When xenotime O4PY is calculated with r2SCAN meta-GGA, the ratio of maximum to minimum directional lattice thermal conductivity at 600 K from the Boltzmann transport equation with the r2SCAN functional is 1.52, the lattice contribution to the thermal conductivity along the least conducting axis at 600 K, calculated by solving the BTE with the r²SCAN functional is 7.09 W/m·K, the r2SCAN BTE mode-averaged phonon linewidth normalized by frequency at 600 K is 2.0 %, the phonon thermal conductivity κph in the direction where it is highest, from the Boltzmann equation with r2SCAN at 600 K is 10.78 W/m·K, the thermal-conductivity-weighted median phonon mean free path at 600 K from r2SCAN BTE calculations is 19.6 nm and the r2SCAN-BTE orientationally averaged lattice thermal conductivity at 600 K in the isotopically pure limit is 8.33 W/m·K.